{"formula": "Sb2S3", "sg": "Pnma", "case": "sheet, 2 layers", "xc": "r²SCAN+rVV10", "electron affinity [eV]": 4.11}
{"formula": "LiAgTe", "sg": "F-43m", "case": "(110) surface, 4.6 Å film", "xc": "HSE06@PBE", "electron affinity [eV]": 2.61}
{"formula": "tetragonal SnSiO4(100) slab", "sg": "P-42_1m", "case": "9.1 Å film", "xc": "DFT (PBE)", "electron affinity [eV]": 5.55}
{"formula": "trigonal MgCdZn2S4(11-20) slab", "sg": "P3m1", "case": "5.9 Å film", "xc": "DFT (PBEsol)", "electron affinity [eV]": 3.60}